Simulation summary

Calculations on AgLuFr₂I₃Br₃ in Fmm2, #42 with r2SCAN yield a hole mass (harmonic mean over directions) of 0.601 m_e and a highest zone-centre vibration of the computed cell of 164.1 cm⁻¹.